| crystal | case | theory | remark | smallest bonded Al–Ru distance [Å] | largest bond length d(Al–Ru) [Å] | length of the shortest aluminum–aluminum bond [Å] | largest bonded Al–Al distance [Å] | Al–Si(ads) bond length [Å] |
|---|---|---|---|---|---|---|---|---|
| bare RuAl(110) | surface Al atom (bonded to 6 Ru and 4 Al, and to Si of the adsorbate; 0.1 Å above the adsorbate-free surface's top heavy atom) beside intact adsorbed SiI4, coverage 1.00 per nm² | r2SCAN+rVV10 | at best metastable, as a reacted form is lower | 2.58 | 2.62 | 2.93 | 2.98 | 2.64 |